Computed values

compound & space group & system & theory & remark & result \\
\hline
TiTaW$_2$N$_4$ & P3m1 & at 6 GPa & r2SCAN & - & density of electronic states g(E) within roughly 0.2 eV on either side of the Fermi level 0.479 states/eV per atom \\
LuCrGe$_2$ & Cmcm & - & PBE & - & density of electronic states g(E) within roughly 0.2 eV on either side of the Fermi level 0.736 states/eV per atom; spin polarization near the Fermi level 11.05 %; highest spin moment of any atom 1.894 Bohr magnetons \\
RuIrNi & I4mm & - & LAK & - & density of electronic states g(E) within roughly 0.2 eV on either side of the Fermi level 1.151 states/eV per atom; mean carrier speed at the Fermi energy 4.060 10⁵ m/s \\
HfZr2VN4 & Pmm2 & - & PBEsol & - & density of electronic states g(E) within roughly 0.2 eV on either side of the Fermi level 0.443 states/eV per atom; spin polarization near the Fermi level 17.91 %; highest spin moment of any atom 1.061 Bohr magnetons \\
Mg$_2$CuO$_3$ & Immm & +1.6% uniaxial strain along [010], other dimensions held & PBE & - & density of electronic states g(E) within roughly 0.2 eV on either side of the Fermi level 0.468 states/eV per atom; spin polarization near the Fermi level -79.70 %; highest spin moment of any atom 0.590 Bohr magnetons; strain-induced change in total energy 1.337 meV atom⁻¹; σ$_{uniaxial}$ (tensile > 0) 3.454 GPa \\
T′-La2CuO4 & I4/mmm & on the lattice of La2PdO4 & WC & doubtful & density of electronic states g(E) within roughly 0.2 eV on either side of the Fermi level 0.197 states/eV per atom \\
TiNiAl$_2$ & Pmc2$_1$ & +1% biaxial strain in the (100) plane & PBE & - & density of electronic states g(E) within roughly 0.2 eV on either side of the Fermi level 0.811 states/eV per atom; strain-induced change in total energy 1.690 meV atom⁻¹; average in-plane normal stress (+ tensile, − compressive) 1.944 GPa \\
TiMoAl$_4$ & Amm2 & -1% biaxial strain in the (010) plane & optB88-vdW & - & density of electronic states g(E) within roughly 0.2 eV on either side of the Fermi level 0.654 states/eV per atom \\
Ni$_2$TlSe$_2$ & I4/mmm & - & LDA & - & density of electronic states g(E) within roughly 0.2 eV on either side of the Fermi level 1.009 states/eV per atom \\
IrMn & P4/mmm & - & PBE & - & density of electronic states g(E) within roughly 0.2 eV on either side of the Fermi level 0.911 states/eV per atom; mean carrier speed at the Fermi energy 5.150 10⁵ m/s; spin polarization near the Fermi level 16.89 % \\
SnGeSe$_4$ & P$\bar{3}$m1 & - & rev-vdW-DF2 & doubtful & density of electronic states g(E) within roughly 0.2 eV on either side of the Fermi level 0.267 states/eV per atom \\
Pd6GeSi2 & P-6 & -2.25% uniaxial strain along [0001] & MS2 & - & density of electronic states g(E) within roughly 0.2 eV on either side of the Fermi level 0.213 states/eV per atom \\